RPBE//r2SCAN+rVV10 predicts that the reaction O(surface) + 2 HF(g) → 2 F(surface) + H2O(g) on pristine monoclinic HfO₂(1̄11) slab after swapping 10.7 O atoms per nm² for 2 F atoms each (periodic surface cell, 1.31 nm² in area) (remark: not checked against measurements; a rebuilt layer, which a real surface needn't reach) has a coverage-averaged reaction energy, 0 → this coverage of -1.20 eV and an average reaction energy from 6.9 per nm² to this coverage of -0.94 eV.

LAK on r2SCAN geometries gives an O atom (bonded to 2 In and 2 Zn; 3.13 Å from the defect) at an O vacancy holding one H (charge -1; as H on metal; the missing O was bonded to 3 In and 1 Zn; nearest metals Zn at 1.9 Å, In at 2.2 Å, In at 2.6 Å, In at 3.1 Å and Zn at 3.7 Å) in amorphous In-Ga-Zn-O (In:Ga:Zn = 1:1:2) (remark: such values missed their lab check; a learned potential made the glass; metals trap two of the electrons, and in HSE06 such forms are almost never as stable as charge +1; includes a lasting rearrangement of the glass) a ¹⁷O NMR quadrupolar coupling parameter C_Q of -2.16 MHz.

HSE06 on r2SCAN+rVV10 geometries gives wurtzite AlN doped with 8.33% La on the cation sites (Al₄₄La₄N₄₈ SQS (one configuration), (0001) film strained biaxially by 0%, homogeneous +P to -P or reverse switching through the layered hexagonal structure) a calculated band gap (at the transition state) of 3.7 eV.

HSE06 hybrid DFT predicts that polar orthorhombic (Pca21) Hf0.5Zr0.5O2 with Gd on 12.5% of the cation sites and Nb on 12.5% of the cation sites (stress-free, one quasi-random Hf12Zr12Gd4Nb4O64 cell) has a tr(ε^S)/3 (static, relative) of 27.8, a clamped static relative permittivity along a (long axis) of 21.7, a constant-strain static dielectric constant, b-axis component of 29.5 and a static relative permittivity εr along the polar c-axis at constant strain of 32.3.

ωB97X-D3(BJ) predicts that gaseous SiHCl2I⁻ (doublet, anion of: dichloroiodosilane) has a Hirshfeld Nα − Nβ for the H atom of 0.03, a lowest Hirshfeld atomic spin density among the Cl atoms of 0.05, a maximum Hirshfeld spin population ρs(Cl) of 0.15 and a Hirshfeld Nα − Nβ for the I atom of 0.28.

ωB97X-D3(BJ) gives the bimolecular oxidative-addition reaction between CuCl(g) and CH₃OH(g) producing CuH(CH₃O)Cl(g) (remark: a species has a lower, rearranged form; a species is a high-lying triplet, not what would really form) a Hirshfeld (stockholder) charge of copper in the product of 0.47 e.

transition-state theory on rev-vdW-DF2//r2SCAN+rVV10 predicts that the reaction ZrCl4 → ZrCl3* + Cl* at a full inhibitor layer of aniline (bound by aniline → C6H6N* + ½ H2; 2.0 per nm²), less one molecule per cell, on pristine W(110) (cell footprint 1.48 nm², gas pressure set to 10 Pa) (remark: not checked against measurements; the product can fall back, so it assumes a further step that takes 1 s; with estimated vibrations) has a common logarithm of the net per-site reaction rate in s⁻¹ at 150 °C, competition from other reactions ignored of -2.9, a common logarithm of the net per-site reaction rate in s⁻¹ at 250 °C, competition from other reactions ignored of -2.3 and a common logarithm of the net per-site reaction rate in s⁻¹ at 350 °C, competition from other reactions ignored of -2.0.

r2SCAN-D4//ωB97X-D3(BJ) gives the gas-phase dissociative electron attachment e⁻ + ZnH(OMe) → ZnH + OCH3⁻ (remark: not checked against measurements) an Eth (thermochemical, 0 K) of 2.10 eV.

PBEsol ΔSCF on r2SCAN+rVV10 geometries predicts that a surface Zr atom (bonded to 6 O, and to N of the adsorbate; 0.9 Å below the adsorbate-free surface's top heavy atom; one of 3 alike) beside reacted Zr(NMe2)4 (split into C6H18N3Zr (on O and Zr) and C2H6N (on Zr)) on bare monoclinic-phase ZrO₂ (1̄11) substrate (adsorbate coverage of 0.75 per nm²) (remark: its lab check passed, but had no case like this; other products may be lower; less sure for a transition metal in a compound) has a ΔBE(Zr 3d5/2) vs. the substrate peak of -0.17 eV.

PBEsol + transition-state theory with r2SCAN vibrations gives substitutional Al on the Re sublattice paired with a single Re vacancy in AlRe₂ (I4/mmm) (remark: the same calculation in r2SCAN missed its lab check on diffusion in compounds; a lower path may exist) a log10 Dd ∥ c (defect diffusivity in cm²/s, T = 300 °C) of -38.2.

RPBE//rev-vdW-DF2 gives NH₂/Ru(0001) (slab area 1.02 × 10⁻¹⁴ cm² per cell) (remark: the surface itself rearranges; at best metastable in rev-vdW-DF2; lies above a mixture of thinner and denser layers in rev-vdW-DF2) an average formation energy per adsorbate at a coverage of 14.7 nm⁻², relative to gas-phase NH₃ and H₂ of 0.85 eV.

r2SCAN-D4//ωB97X-D3(BJ) predicts that the gas-phase ion-pair formation e⁻ + HfCl3(StBu) → HfCl2(StBu)⁺ (rearranged) + Cl⁻ + e⁻ (remark: not checked against measurements) has an Eth (thermochemical, 0 K) of 8.09 eV.

B2GP-PLYP-D3(BJ)//ωB97X-D3(BJ) predicts that the gas-phase dissociative ionization e⁻ + In(tBu)2 → In(tBu)⁺ + tBu + 2 e⁻ (remark: not checked against measurements) has an Eth (thermochemical, 0 K) of 7.04 eV.

r2SCAN-D4//ωB97X-D3(BJ) predicts that gaseous MoCpCl(CO) (name: carbonylchloro(cyclopentadienyl)molybdenum) (remark: the singlet is spin-contaminated, so the true gap is probably about twice this) has an electronic energy of the singlet state with respect to the triplet state of 0.22 eV.

r2SCAN + Boltzmann transport with a constant mean free path gives HfSb2 (Pnnm) (r2SCAN structure, axes c < a < b) (remark: this method missed its lab check; the mean Hall coefficient's sign depends on the scattering that is assumed; the bands' parts of the mean Hall coefficient nearly cancel, so unequal scattering could change even its sign; so anisotropic that a polycrystal's value can lie far from the mean) a low-field ordinary Hall constant at 295 K for a field applied along the a direction (positive if hole-like) of 41.4 ×10⁻¹⁰ m³/C, an ordinary RH (B ∥ b, B → 0, 295 K) of 33.8 ×10⁻¹⁰ m³/C, an ordinary Hall coefficient R0 in the low-field limit (T = 295 K, H ∥ c, negative for electrons) of -6.14 ×10⁻¹⁰ m³/C and a direction-averaged initial slope dρ_H/dB of the ordinary Hall resistivity at 295 K (negative if electron-like) of 23.0 ×10⁻¹⁰ m³/C.

CCSD(T)//ωB97X-D3(BJ) predicts that the gas-phase ion-pair formation e⁻ + TiS → Ti⁺ + S⁻ + e⁻ (remark: not checked against measurements; some of this molecule's thresholds have a large triples correction) has an Eth (thermochemical, 0 K) of 9.62 eV.

transition-state theory on RPBE//r2SCAN+rVV10 predicts that the etch step (*Ge)2(*GeH)Si(OH) + HF(g) + HF(g) → (*Ge)2(*GeH)SiF + HF(g) + H2O(g) (HF replacing OH, with a second HF as the proton's relay) on Si₀.₅Ge₀.₅(100) surface with OH on the Si atom and H on the Ge atom of every dimer, on alternating sides of the dimer row (Si site with initial bond lengths Si-O 1.66 Å and Si-Ge 2.39, 2.39, 2.46 Å, breaking the 1.66 Å bond, 1.22 nm² cell) (remark: r2SCAN+rVV10 missed its lab check on barriers; one random arrangement of the alloy) has a log₁₀ of the surface reaction rate constant k (s⁻¹) from the adsorbed state at 25 °C of -4.6, a log₁₀ of the surface reaction rate constant k (s⁻¹) from the adsorbed state at 250 °C of 2.4 and a log₁₀ of the surface reaction rate constant k (s⁻¹) from the adsorbed state at 600 °C of 6.1.

r2SCAN meta-GGA gives a vacancy of O next to interstitial H in wurtzite ZnO (P63mc) (net spin 0 μB at charge +3 and 1 μB at charge +2, in a metastable form at charge +3) (remark: one charge is never the lowest (negative U); the pair isn't bound at some charges; this method missed its lab check) a (3+/2+) defect level above the top of the valence band of 0.35 eV and a (3+/2+) defect level below the bottom of the conduction band of 0.91 eV.

a collision-limit estimate on ωB97M-V//PBE0-D3(BJ) with Lindemann falloff gives the gas-phase reaction CH3CH2CH2CH3 → 2 C2H5 (remark: not checked against measurements) a log10(k_max / s⁻¹) at 300 °C in 100 Pa N₂, with k_max an upper bound on the rate constant of -12.6.

r2SCAN meta-GGA predicts that Ru on Al's site in α-Al2O3 (R-3c) (net spin 2 μB at charge -3 and 1 μB at charge -4, in a metastable form at charge -3) (remark: one charge is never the lowest (negative U); an unsure charge correction; from an extrapolated curve; such values missed their lab check) has a lattice relaxation energy in charge state -4, starting from the relaxed structure of charge state -3 of 3.00 eV.

HSE06 on r2SCAN+rVV10 geometries gives 180° domain wall on (010) in ferroelectric orthorhombic Pca2_1 ZrO₂ with Al substituted for Zr at the wall (no sign change of the tetragonal X2⁻ mode, polar layers in register, net charge -1, defect at fractional position (0, 0, 0) of the nonpolar parent, wall area 54 Å² per defect, wall migration by the shift-inside path (O stays in its cation tetrahedron)) (remark: not checked against measurements) a domain-wall motion barrier without the defect, for the same wall area of 0.041 eV.

rev-vdW-DF2//r2SCAN+rVV10 predicts that aniline adsorbed on AlN(0001) with 75% of the surface Al atoms bearing NH₂ and 25% bearing NH₃ (1.00 nm² of surface per supercell) (remark: not checked against measurements; the polar slab has an unscreened field) has a molecular adsorption energy, E(surface + molecule) − E(surface) − E(molecule) of -0.56 eV.

r2SCAN + a Boltzmann size-effect model gives NiAs-type SnCu (no grain boundaries, completely diffuse surface scattering, orientation average) (remark: not checked against measurements; its bulk resistivity comes from a calculation that missed its lab check) a resistivity of a 5 nm wide square wire at 295 K of 24.1 μΩ-cm, a resistivity of a 10 nm wide square wire at 295 K of 15.0 μΩ-cm, a resistivity of a 20 nm wide square wire at 295 K of 10.3 μΩ-cm and a resistivity of a 50 nm wide square wire at 295 K of 7.54 μΩ-cm.

rev-vdW-DF2 predicts that additional F adatom on Mo(110) already carrying 10.7 F atoms/nm² (slab area 1.12 × 10⁻¹⁴ cm² per cell) (remark: the layer rearranges into a higher form than its reference, and a lower one may exist; the layer has a lower arrangement that the search missed) has a total net Bader charge summed over the adsorbate atoms of -0.69 e, a change in surface work function after adsorption of 0.21 eV and an upper end of the adsorbate's harmonic vibrational spectrum of 378 cm^-1.